First-principles data

V7Pt (space group Pm-3)
functional: r²SCAN
E_form: -0.27 eV atom⁻¹

Zr4RhCu (space group No. 125)
functional: anisotropic Eliashberg theory in PBEsol
critical temperature within the anisotropic Migdal–Eliashberg formalism: 1.6 K

potassium stannate (space group No. 62), gap: HSE06, wavelength: 589, thickness: 500
functional: r²SCAN with independent particles and HSE06's gap, where absorption reaches 1 per μm
threshold energy hν for an absorption coefficient of 1 per micron: 4.08 eV

Rb3GeS3 (space group No. 12), start: r²SCAN
functional: GW (G0W0 from r²SCAN)
calculated band gap: 4.28 eV

LaRuRhSi2 (space group No. 119)
functional: r²SCAN+rVV10
E_form: -1.06 eV atom⁻¹

Li2NiGe3 (space group No. 194)
functional: r²SCAN
net spin moment: 0.00 μB per atom

Na3Pb2Cl7 (space group No. 12)
functional: HSE
calculated band gap: 4.96 eV

ThCuPO (space group P4/nmm)
functional: r²SCAN+rVV10
E_form: -2.21 eV atom⁻¹

LaScCd2In2 (space group No. 156)
functional: phonons alone in PBEsol, at 300 K
electron λ_mfp(300 K): 15.2 nm

Ta2ReTc (space group Fm-3m)
functional: GGA-PBEsol
electrical resistivity at 300 K: 3.9 uOhm cm

LiAlSi (space group No. 129)
functional: r²SCAN
crystal density: 1.93 g/cm3
cohesive energy of the solid: 3.46 eV atom⁻¹
density of states at the Fermi level: 0.081 per eV per atom

Ga(NH2)F2 (space group No. 44)
functional: r²SCAN+rVV10
crystal density: 3.52 g/cm3
E_hull (compound itself excluded from the hull): 57 meV/atom
cohesive energy of the solid: 3.95 eV atom⁻¹